Simulation summary

Y2Sc3InN6 [No. 10], As incorporated on the N sublattice (next to 4 Sc and 2 Y), 1 in 12 / HSE06 (remark: doubtful: it includes the strain energy of another functional's geometry) / substitutional energy: 3.41 eV
In7As6Sb [No. 1], Sn incorporated on the As sublattice (site 5 of 6), 1 in 12 / r2SCAN / substitutional energy: 1.47 eV
TiSn3S6Se2 [No. 166], Te incorporated on the Se sublattice, 1 in 4 / vdW-DF2 (remark: doubtful: it includes the strain energy of another functional's geometry) / substitutional energy: 0.39 eV
Zr3Co4Ge4 [No. 12], Zn incorporated on the Co sublattice, 1 in 12 / MS0 (remark: doubtful: it includes the strain energy of another functional's geometry) / substitutional energy: 0.48 eV
Rb2MgZn2Se4 [No. 12], Cu incorporated on the Mg sublattice, 1 in 4 / PBEsol / substitutional energy: 2.87 eV
Mg2AuGa2 [No. 12], Al incorporated on the Mg sublattice (9-fold site), 1 in 12 / PBEsol / substitutional energy: 0.52 eV
Ru, substitutional vanadium, 1 in 36 / r2SCAN / substitutional energy: -0.65 eV
BaW4O12 [No. 229], Sn incorporated on the W sublattice, 1 in 8 / r2SCAN (remark: doubtful) / substitutional energy: 2.47 eV
α-Si3N4 [P31c], Pd substituting for Si (site 1 of 2), 1 in 12 / PET-OMat-S (machine-learned potential) / substitutional energy: 7.81 eV
Ca2Al2O5 [No. 46], Ga incorporated on the Al sublattice (6-fold site), 1 in 8 / MACE-MPA-0 (machine-learned potential) / substitutional energy: 3.02 eV
TiIrCoSi [No. 216], Ge incorporated on the Si sublattice, 1 in 8 / r2SCAN (remark: not the ground state) / substitutional energy: 0.75 eV
SrBi2O6 [No. 162], Ge incorporated on the Bi sublattice, 1 in 6 / PBEsol / substitutional energy: -0.87 eV
Sr2CuO2Cl2 [I4/mmm], S substituting for Cl, 1 in 10 / PBEsol / substitutional energy: 2.26 eV
SrMgGe [No. 62], Bi incorporated on the Ge sublattice, 1 in 8 / LAK (remark: doubtful: it includes the strain energy of another functional's geometry) / substitutional energy: 0.22 eV
PtCuTe4 [No. 10], Ag incorporated on the Cu sublattice, 1 in 8 / r²SCAN+rVV10 / substitutional energy: 0.14 eV
Nb3Rh [No. 123], W incorporated on the Nb sublattice (next to 8 Nb), 1 in 24 / HSE06 / substitutional energy: 0.22 eV